Calculated properties

Sc6AlGaO [P42/mmc]
functional: r2SCAN
ρ: 3.745 g/cm3
mean NN distance: 2.387 Å
length of lattice vector a: 6.214 Å
c: 8.783 Å

β1-trinickel silicide, +2% biaxial strain in the (110) plane
functional: r2SCAN
ρ: 7.938 g/cm3
mean NN distance: 2.418 Å
smallest first-neighbour distance of silicon: 2.418 Å
distance from Si to its farthest first-shell neighbor: 2.499 Å
out-of-plane strain normal to (110): -1.286 %
observed: unstrained Ni3Si (Pm-3m): density 7.91 g/cm³ (X-ray)

ZrTiN2 [P2/m, No. 10]
functional: r2SCAN
ρ: 6.351 g/cm3
mean NN distance: 2.214 Å

Au3Cu4Si [P4/mmm, No. 123]
functional: r2SCAN
ρ: 12.88 g/cm3
mean NN distance: 2.633 Å
smallest first-neighbour distance of copper: 2.513 Å